{"formula": "Al2Cu3Ni", "sg": "Cmmm", "xc": "DFT-r2SCAN", "product of resistivity and electron mean free path along the least favourable axis [×10⁻¹⁶ Ω m²]": 8.33}
{"formula": "C14H22CoN4O12", "sg": "P-1", "xc": "r2SCAN+rVV10", "V_zz at the Co nucleus [×10²¹ V/m²]": -12.0, "Co quadrupolar asymmetry parameter η_Q": 0.11, "absolute value of eQV_zz/h at the cobalt nucleus [MHz]": 122, "highest NQR transition frequency for Co [MHz]": 26.0}
{"formula": "Ir3TiLa2Si4", "sg": "P-4m2", "xc": "DFT-r2SCAN", "V_zz at the La nucleus [×10²¹ V/m²]": 4.21, "La quadrupolar asymmetry parameter η_Q": 0.08, "absolute value of eQV_zz/h at the lanthanum nucleus [MHz]": 21.0, "highest NQR transition frequency for La [MHz]": 4.49, "V_zz at the Ti nucleus [×10²¹ V/m²]": 2.18, "Ti quadrupolar asymmetry parameter η_Q": 0.00}
{"formula": "TiYB4", "sg": "P6/mmm", "xc": "DFT-r2SCAN", "average Bader volume per Y atom [Å^3]": 13.4, "average Bader volume per Ti atom [Å^3]": 8.4, "average Bader volume per B atom [Å^3]": 9.8}
{"formula": "SnAu2Ba2", "sg": "C2/c", "xc": "DFT-r2SCAN", "400–700 nm absorption cross section per volume of a sphere in water in the small-particle limit [μm²/μm³]": 27, "700–1350 nm absorption cross section per volume of a sphere in water in the small-particle limit [μm²/μm³]": 5.8}
{"formula": "Pa2La2O7", "sg": "Fd-3m", "xc": "DFT-r2SCAN", "energy above hull (E_hull) [meV per atom]": 0.0, "atomisation energy per atom [eV atom⁻¹]": 7.50, "density ρ [g/cm3]": 8.24, "ΔE_f with SOC [eV atom⁻¹]": -3.840}
{"formula": "CsCl-type PtHf", "xc": "DFT-r2SCAN", "D(E_F) [per eV per atom]": 0.71}
{"formula": "AuSc2Si2", "sg": "P4/mbm", "xc": "DFT-r2SCAN", "interband contribution to ε_2 at 0.5 eV": 24, "interband contribution to ε_2 at 0.75 eV": 25, "interband contribution to ε_2 at 1 eV": 23, "interband contribution to ε_2 at 1.25 eV": 24, "interband contribution to ε_2 at 1.5 eV": 21, "interband contribution to ε_2 at 2 eV": 18}
{"formula": "yttrium tritelluride (YTe3)", "sg": "Cmcm", "xc": "r2SCAN+rVV10", "interband contribution to ε_2 at 3 eV": 7.7, "interband contribution to ε_2 at 5 eV": 9.8}
{"formula": "anti-ThCr2Si2-type BiEr2O2", "xc": "DFT-r2SCAN", "volume per atom [A^3/atom]": 19.5}
{"formula": "TiPtMnO6", "sg": "P-31c", "xc": "r2SCAN+U", "magnetic moment [μB per atom]": 0.00}
{"formula": "C16H14N2O3", "sg": "P-1", "xc": "r2SCAN+rVV10", "volume per atom [A^3/atom]": 9.9}
{"formula": "PaIO6", "sg": "R-3", "xc": "DFT-r2SCAN", "average partial charge on protactinium by Bader partitioning [e]": 3.13, "average partial charge on iodine by Bader partitioning [e]": 3.79, "average partial charge on oxygen by Bader partitioning [e]": -1.15}
{"formula": "GaZnBa", "sg": "Imm2", "xc": "DFT-r2SCAN", "product of resistivity and electron mean free path along the least favourable axis [×10⁻¹⁶ Ω m²]": 40.5}
{"formula": "NiPtCu", "sg": "Imm2", "xc": "DFT-r2SCAN", "bare plasma frequency ω_pl [eV]": 5.75, "Fermi-surface rms average of v_F [×10⁵ m/s]": 4.73, "λ × ρ_0 [×10⁻¹⁶ Ω m²]": 9.25, "plasma frequency along the direction where it is lowest [eV]": 5.36, "maximum Drude plasma frequency [eV]": 6.30, "ρ × λ (best axis) [×10⁻¹⁶ Ω m²]": 7.17}
{"formula": "Ni7Sc", "sg": "P-6m2", "xc": "DFT-r2SCAN", "average partial charge on scandium by Bader partitioning [e]": 1.47, "average partial charge on nickel by Bader partitioning [e]": -0.21}
{"formula": "URbF5", "sg": "P2_1/c", "xc": "r2SCAN+U", "nearest-neighbour U–F distance [Å]": 2.15, "nearest-neighbour Rb–F distance [Å]": 2.80}
{"formula": "FeHBr4", "sg": "Cc", "xc": "r2SCAN+U+rVV10", "nearest-neighbour H–Br distance [Å]": 1.63, "nearest-neighbour Fe–Br distance [Å]": 2.29}
{"formula": "Tl2CrBr4", "sg": "I4/mmm", "xc": "r2SCAN+U+rVV10", "saturation magnetization [T]": 0.21, "spin polarization at E_F [%]": 100}
{"formula": "ZnIrMgSr", "sg": "R3m", "xc": "DFT-r2SCAN", "bulk modulus B [GPa]": 57}
{"formula": "Mo5Ta2Ti5", "sg": "C2/m", "xc": "DFT-r2SCAN", "product of resistivity and electron mean free path along the least favourable axis [×10⁻¹⁶ Ω m²]": 15.9}
{"formula": "Ru2Y2Si", "sg": "C2/c", "xc": "DFT-r2SCAN", "nearest-neighbour Ru–Si distance [Å]": 2.42, "nearest-neighbour Y–Ru distance [Å]": 2.86}
{"formula": "Tl3Pb2BiSe6", "sg": "C2/m", "xc": "r2SCAN+rVV10", "average partial charge on thallium by Bader partitioning [e]": 0.60, "average partial charge on lead by Bader partitioning [e]": 0.93, "average partial charge on bismuth by Bader partitioning [e]": 1.11, "average partial charge on selenium by Bader partitioning [e]": -0.79}
{"formula": "PtCa2Ge", "sg": "P2_1/m", "xc": "DFT-r2SCAN", "interband contribution to ε_2 at 0.5 eV": 29, "interband contribution to ε_2 at 0.75 eV": 17, "interband contribution to ε_2 at 1 eV": 19, "interband contribution to ε_2 at 1.25 eV": 24, "interband contribution to ε_2 at 1.5 eV": 21, "interband contribution to ε_2 at 2 eV": 9.0}
{"formula": "AuCuBaGe2", "sg": "I-4m2", "xc": "DFT-r2SCAN", "theoretical energy gap [eV]": 0.00}
{"formula": "RuCa4N4", "sg": "P-1", "xc": "DFT-r2SCAN", "V_zz at the Ru nucleus [×10²¹ V/m²]": 21.9, "Ru quadrupolar asymmetry parameter η_Q": 0.23, "absolute value of eQV_zz/h at the ruthenium nucleus [MHz]": 243, "highest NQR transition frequency for Ru [MHz]": 72.2}
{"formula": "Ag2NiF8", "sg": "P21/c", "xc": "r2SCAN+U", "m_e* at 29° from [101] [m_e]": 0.78, "m_e* at 9° from [10−1] [m_e]": 1.8, "m_e*[010] [m_e]": 22}
{"formula": "CsNiPO4·6H2O", "sg": "F-43m", "xc": "GW (G₀W₀@r2SCAN)", "theoretical minimum vertical gap between the valence and conduction bands [eV]": 7.07, "theoretical band-gap energy (incl. SOC) [eV]": 7.00, "separation of the spin-resolved valence band edges E_v↑ and E_v↓ [eV]": 0.46, "separation of the spin-resolved conduction band edges E_c↑ and E_c↓ [eV]": 0.04, "QP weight at the VBM": 0.75, "quasiparticle residue at the bottom of the conduction band": 0.88}
{"formula": "Zr2BaSe4", "sg": "Cmcm", "xc": "r2SCAN+rVV10", "V_zz at the Ba nucleus [×10²¹ V/m²]": 6.37, "Ba quadrupolar asymmetry parameter η_Q": 0.08, "absolute value of eQV_zz/h at the barium nucleus [MHz]": 36.4, "highest NQR transition frequency for Ba [MHz]": 18.2, "V_zz at the Zr nucleus [×10²¹ V/m²]": -3.37, "Zr quadrupolar asymmetry parameter η_Q": 0.89}
{"formula": "ZnCa2O3", "sg": "Immm", "xc": "DFT-HSE06", "theoretical minimum vertical gap between the valence and conduction bands [eV]": 4.70, "theoretical band-gap energy (incl. SOC) [eV]": 4.45}
{"formula": "CuNb2Se4S2", "sg": "C2/m", "xc": "r2SCAN+rVV10", "average Bader volume per Cu atom [Å^3]": 13.2, "average Bader volume per Nb atom [Å^3]": 12.7, "average Bader volume per Se atom [Å^3]": 25.8, "average Bader volume per S atom [Å^3]": 23.6}
{"formula": "Sn4Au2Rh", "sg": "C2/m", "xc": "DFT-r2SCAN", "average Bader volume per Rh atom [Å^3]": 19.6, "average Bader volume per Au atom [Å^3]": 24.9, "average Bader volume per Sn atom [Å^3]": 22.1}